DFT results

CaO6Y2Zr (R3), point defect Cd_{Y} (site 2 of 2), site fraction 1/8; r2SCAN-L (remark: doubtful: it includes the strain energy of another functional's geometry); substitution energy 7.98 eV
SSeTeZn3 (Pm), neutral point defect v_{S} (site 2 of 2), 24-atom simulation cell, with respect to the elemental phases; SevenNet-0 (machine-learned potential); formation energy 3.16 eV
Al3CoMo2Ti6 (Cmmm); optPBE-vdW; calculated band gap 0.00 eV
Bi2Pd6Sn (Cm); r2SCAN+SOC; density of states within about 0.4 eV of the Fermi level 0.364 states/eV per atom
GeOsSc (10-10) surface (P-62m), 6.0 Å thick; DFT (r2SCAN); density of states within about 0.2 eV of the Fermi level 0.817 states/eV per atom
CdO2Zn (Cmmm), neutral point defect F_{i}, 32-atom simulation cell, with respect to the elemental phases; GAM (remark: doubtful: it includes the strain energy of another functional's geometry); formation energy -1.21 eV
HfP2O6ClF (P3m1); HSE06+D3 (remark: doubtful: two programs disagree under rev-vdW-DF2); lattice constant c 7.157 Å
neptunium dodecaboride (NpB12) (Fm-3m); HSE12s; calculated band gap 0.00 eV
strontium nitride hydride (Sr2NH) (Fd-3m); DFT (r2SCAN); volume 19.7 Å³ per atom
nevskite (bismuth monoselenide), substitutional vanadium impurity at the Bi site (site 1 of 3), site fraction 1/18; rVV10 (remark: doubtful: the moment doesn't fit the electron count, so bands are partly filled on this k-mesh); net spin moment of the cell 2.222 μB; largest spin moment on one atom 2.093 μB
Al3Ti4 (0001) surface (P63/m), 11.2 Å thick; DFT (r2SCAN); surface energy 1.89 J/m²
Cu4Zn3 (R-3), point defect Ga_{Zn}, site fraction 1/12; hybrid DFT (HSE06); substitution energy -0.17 eV
H2KN (100) surface (P21212), 9.2 Å thick; HSE12s; ionization potential 4.21 eV
Ba2GaSe (Cmcm); PET-OMAD-S (machine-learned potential); lowest optical phonon at the zone centre (negative if imaginary) 23.59 cm⁻¹
La2P4Pt3Ru (P-4m2); r2SCAN+SOC; density of states within about 0.4 eV of the Fermi level 0.450 states/eV per atom
metallic silver (Ag) (Fm-3m), point defect Rh_{Ag}, site fraction 1/27; OFR2 (remark: doubtful); density of states within about 0.4 eV of the Fermi level 0.270 states/eV per atom